cubic HfNb3P4 (space group Pm-3m) by PBEsol+DMFT => largest screened d-shell local moment in the paramagnetic phase 0.158 Bohr magnetons, max. instantaneous d moment 1.753 Bohr magnetons, quasiparticle mass enhancement 1.119
tetragonal MoNi3 (space group I4/mmm), on the lattice of MoPt3 by SCAN+rVV10 => electronic density of states near the Fermi level (within about 0.2 eV) 0.820 states/eV per atom, mean magnitude of the group velocity on the Fermi surface 2.645 10⁵ m/s, spin polarisation near the Fermi level 14.75 %, max. atomic spin moment ms 0.343 Bohr magnetons
rhombohedral Pt2Cu3 (space group R-3m), -1.2% biaxial strain in the (0001) plane by r²SCAN => softest optical mode frequency at q = 0 (negative if unstable) 44.36 cm-1
hexagonal Y3Ni2CuAl3 (space group P-62m) by r²SCAN => E_form -0.56 eV per atom